Computed values

LiCaSbSiO6 in P4_2/n by r2SCAN => net spin moment 0.00 Bohr magnetons per atom
Na6Fe3(PO4)4 in P-1 by r2SCAN+U (remark: the magnetic order is undecided) => net spin moment 0.14 Bohr magnetons per atom
NaCuSeF in P4/nmm by r2SCAN+rVV10 => net spin moment 0.00 Bohr magnetons per atom
Mg4RhCu in P4/mcc by r2SCAN => net spin moment 0.00 Bohr magnetons per atom
BiAl4Sn3P4S20Br in P1 by r2SCAN+rVV10 => net spin moment 0.00 Bohr magnetons per atom
Nb3V3O8 in P-1 by r2SCAN+U => net spin moment 0.00 Bohr magnetons per atom
YGe2 in I4_1/amd by PBEsol => net spin moment 0.00 Bohr magnetons per atom
TiGe7O16 in Fmmm by r2SCAN => net spin moment 0.00 Bohr magnetons per atom
BaOsIrB2 in I-4m2 by r2SCAN => net spin moment 0.00 Bohr magnetons per atom
Mg2SnGeN4 in Pc by r2SCAN => net spin moment 0.00 Bohr magnetons per atom
Mg3Si(BO3)2(CO3)2 in R-3 by r2SCAN => net spin moment 0.00 Bohr magnetons per atom
Hf3Sn in P6_3/mmc by r2SCAN => net spin moment 0.00 Bohr magnetons per atom
ScTe in R-3m by r2SCAN+rVV10 => net spin moment 0.00 Bohr magnetons per atom
Rh13Ag3In14 in P-3m1 by r2SCAN => net spin moment 0.00 Bohr magnetons per atom
Nd4Zn12PbSnGe4 in Pm by r2SCAN (remark: 4f moments left out) => net spin moment 0.00 Bohr magnetons per atom
Ti2CN in I4_1/amd by r2SCAN => net spin moment 0.00 Bohr magnetons per atom
Ba2PN3 in Cmce by r2SCAN+rVV10 => net spin moment 0.00 Bohr magnetons per atom
Ac2Te3S2 in Cmmm by r2SCAN => net spin moment 0.00 Bohr magnetons per atom
LaSm2Th4N7 in P1 by r2SCAN (remark: 4f moments left out) => net spin moment 0.00 Bohr magnetons per atom
RhH3 in P-3m1 by r2SCAN+rVV10 => net spin moment 0.00 Bohr magnetons per atom
ScZr3MoTc7 in Pmm2 by r2SCAN => net spin moment 0.00 Bohr magnetons per atom
ZnThN2 in Pnma by HSE06 => net spin moment 0.00 Bohr magnetons per atom
Li3ScTiV3Co5Ge5 in Cm by r2SCAN+rVV10 => net spin moment 0.00 Bohr magnetons per atom
CaHf2N3 in Pnma by r2SCAN => net spin moment 0.00 Bohr magnetons per atom